DFT results

evGW0@r2SCAN predicts that a neutral As-on-Al antisite in GaAlPAs in P3m1 (36-atom cell) has a calculated largest eigenvalue gap in the neighborhood of the Fermi level of 0.989 eV and a calculated E_gap (HOMO-LUMO) of 0.989 eV.